DFT results

| formula | system | method | remark | result |
|---|---|---|---|---|
| HfO2(-111) (monoclinic, clean surface) | band of the symmetric Si-Cl stretch of Cl bonded to Si (mixed with the Si-Cl stretch of Cl bonded to Hf and Si; one mode per cell) at the reacting site after the step SiCl4 → SiCl3* + Cl*, lateral cell size 1.3 nm² | r2SCAN+rVV10 | such values missed their lab check in r2SCAN+rVV10; the product may have lower forms | ν̃_harm 554 cm^-1 |
| clean Si0.25Ge0.75(001)(2×1) | band of the scissor of PH2 bonded to Si (one mode per cell) at the reacting site after the step PH3(g) → PH2* + H* (at the two atoms of one dimer (bare Si and bare Si)), lateral cell size 2.5 nm² | r2SCAN+rVV10 | the product may have lower forms | ν̃_harm 1072 cm^-1; ω_harm (D in place of H) 770 cm^-1 |
| uncovered (111) face of iridium | band of the twist of NH2 bonded to two Ir (the lower in wavenumber of 2 such; one mode per cell) at the reacting site after the step N2H4 → NH2* + NH2* (N2H4 dissociates at its N-N bond), lateral cell size 1.0 nm² | PBEsol | such values missed their lab check in r2SCAN+rVV10; the product may have lower forms | ν̃_harm 763 cm^-1 |
| amorphous InGaZnO4 surface model (OH coverage = 6.9 nm⁻²) | band of the O-H stretch of hydrogen-bonded OH bonded to two Zn (one mode per cell) at the reacting site after the step O-H* + AlMe3 → O-AlMe2* + CH4, lateral cell size 1.2 nm² | r2SCAN+rVV10 | such values missed their lab check in r2SCAN+rVV10; one small patch, and a learned potential made the glass; the product may have lower forms | ν̃_harm 3583 cm^-1; ω_harm (D in place of H) 2609 cm^-1 |